DFT results

- RuScSi (space group P-62m), (10-10) surface, 17.8 Å film: DFT-HSE06 (remark: doubtful) work function 4.05 eV
- PtRh<sub>4</sub> (space group I4/m): DFT-r2SCAN lattice constant a 6.053 Å, lattice constant c 3.828 Å, density 14.37 g/cm³, mean distance to the nearest neighbour 2.685 Å, shortest distance between two atoms 2.678 Å
- SnZrS<sub>3</sub>Se (space group Cm), neutral V<sub>S</sub> (site 3 of 3), 36-atom cell, from the pure elements: r2SCAN+D3(BJ) formation energy 1.66 eV
- TcCs<sub>2</sub>Br<sub>6</sub>, (110) surface slab, about 11 Å thick (on the ordered crystal's own axes), with Cl for the outermost Br: DFT-PBEsol mean distance to the nearest neighbour 2.699 Å, height between the outermost atoms 10.46 Å, distance from a replaced site to the nearest atom of the rest of the film 2.331 Å
- ordered Cs<sub>0.2</sub>Rb<sub>0.8</sub>Br (space group I4/mmm), (001) surface, 17.3 Å film: DFT-r2SCAN ionization potential 6.05 eV
- Sc4RuCu2Ga (space group R-3m), Sn substituting for Ga, 1 in 4: BEEF-vdW density of states within about 0.4 eV of the Fermi level 0.644 states/eV per atom
- Ni<sub>2</sub>HfB<sub>2</sub> (space group I4/mmm), (100) surface, 10.2 Å film: DFT-r2SCAN work function 4.48 eV
- Sn<sub>3</sub>In<sub>3</sub>Ni<sub>5</sub>Rh (space group Pmm2), neutral V<sub>In</sub> (next to 3 In and 6 Ni), 24-atom cell, from the pure elements: SOGGA (remark: doubtful: it includes the strain energy of another functional's geometry) formation energy 2.30 eV
- VTi<sub>2</sub>Hf<sub>2</sub>Se<sub>10</sub>, two-dimensional (2D) nanosheet: DFT-PBEsol lattice constant a 3.534 Å, lattice constant b 30.49 Å, height between the outermost atoms 3.229 Å
- CdCa<sub>2</sub>AsSb (space group Cmc2<sub>1</sub>): DFT-PBEsol transverse speed of sound in a polycrystal 2.294 km/s, elastic Debye temperature 253.2 K
- Au<sub>3</sub>Ni<sub>2</sub>Ti<sub>3</sub> (space group P-62m), Hg<sub>Au</sub>, 1 in 9: DFT-HSE06 substitution energy 0.61 eV
- MgCaGe (space group Pnma), (001) surface, 8.3 Å film: r2SCAN+rVV10 electron affinity 2.51 eV
- AgBSe<sub>2</sub>, (110) surface slab, about 8 Å thick (on the ordered crystal's own axes), with Te for the outermost Se: DFT (LDA) electron affinity 3.96 eV
- CaRu2Ga3 (space group Cmcm), (110) surface, 18.1 Å film: mTASK density of states within about 0.2 eV of the Fermi level 0.513 states/eV per atom
- Ca2RhAl3 (space group P63/mmc), neutral Al-on-Rh antisite, 36-atom cell, from the pure elements: DFT-r2SCAN formation energy 1.36 eV
- AlCoMn<sub>2</sub> (space group F-43m), Au<sub>Co</sub>, 12.5% Au: rVV10 (remark: doubtful: the moment doesn't fit the electron count, so bands are partly filled on this k-mesh) net spin moment of the cell 39.54 μB, largest spin moment on one atom 2.630 μB
- 3R-cuprous aluminate, Co<sub>Cu</sub>, 1 in 16: DFT-PBEsol net spin moment of the cell 2 μB, largest spin moment on one atom 1.810 μB
- Ga<sub>8</sub>Pd<sub>6</sub>Mg, (10-11) surface slab, about 12 Å thick (on the ordered crystal's own axes): DFT-r2SCAN work function 4.52 eV
- Hf<sub>4</sub>GePN<sub>2</sub> (space group P-6m2), (11-20) surface, 6.6 Å film: DFT-HSE06 theoretical band gap 0.00 eV
- LiF (lithium fluoride) (space group I4/mmm), under -1.6% of biaxial strain in the (001) plane: DFT-PBEsol lattice constant a 2.785 Å, lattice constant c 4.049 Å
- SrSeO<sub>3</sub> (strontium selenite) (space group P2<sub>1</sub>/m), (001) surface, 18.7 Å film: WC electron affinity 1.51 eV
- MgYSn2 (space group I-42m), neutral Mg vacancy, 32-atom cell: mTASK density of states within about 0.4 eV of the Fermi level 0.283 states/eV per atom
- Ti<sub>2</sub>CN (space group P-1): DFT-r2SCAN lattice constant a 3.026 Å, lattice constant b 5.240 Å, lattice constant c 7.997 Å
- ZnLi<sub>2</sub>SiS<sub>2</sub>Te<sub>2</sub> (space group C2): DFT-PBEsol volume 22.8 Å³ per atom
- PtAg (space group P-3m1), (0001) surface, 9.5 Å film: r2SCAN+SOC (remark: doubtful: it includes the strain energy of another functional's geometry) surface energy 1.07 J/m²
- TaMo3S7Te (space group P3m1), neutral S vacancy (site 1 of 7), 36-atom cell: r2SCAN+rVV10 mean outward shift of the defect site's first shell of neighbours 0.206 Å, largest shift of a host atom 0.418 Å
- Zn<sub>2</sub>PdAgTi<sub>8</sub> (space group I4/mmm): PET-OMat-S (machine-learned potential) bulk modulus 109 GPa
- NbTi<sub>3</sub>Ge<sub>8</sub> (space group C222), Hf<sub>Nb</sub>, 1 in 4: DFT-HSE06 substitution energy -0.09 eV
- Y8Sb3PTe4 (space group R-3m), Pb substituting for Sb, 1 in 6: SevenNet-0 (machine-learned potential) substitution energy 1.24 eV
- Cu<sub>2</sub>NiSi (space group I-4m2), neutral V<sub>Cu</sub> (site 2 of 2), 32-atom cell: r2SCAN-L density of states within about 0.4 eV of the Fermi level 0.444 states/eV per atom
- Ga<sub>3</sub>In<sub>6</sub>BP<sub>4</sub>As<sub>6</sub> (space group C2): MACE-MPA-0 (machine-learned potential) bulk modulus 62 GPa
- Al<sub>6</sub>P<sub>2</sub>As<sub>3</sub>Sb (space group P3m1), Ge<sub>As</sub> (site 3 of 3), 1 in 9: MACE-MPA-0 (machine-learned potential) substitution energy 1.55 eV